Simulation summary

Calculations on Si: the Si(001) surface with 1 Ge, 4 O and 1 H added, and 1 Si removed, structure 6da6ae with PBEsol yield a ΔE vs. initial structure of -1.26 eV.